crystal  symmetry  system  theory  remark  ω_max(Γ) [1/cm]  observed
ScLa2Ga3  P4/mmm  -  DFT (PBEsol)  without LO-TO splitting  192  -
CsLiMnTe₂  I4̄m2, #119  -  DFT (r2SCAN)  not the ground state; without LO-TO splitting  312  -
RbAu₃Te₂  P3̄m1, #164  -  optPBE-vdW  doubtful: it relaxed to a cell whose proportions differ from the given one's by over 8%; without LO-TO splitting  189  -
Se  C2/m, #12  at 4 GPa  vdW-DF  without LO-TO splitting  340  Se (trigonal, P3121) at ambient pressure: highest zone-centre phonon 237 cm⁻¹ (A1 Raman)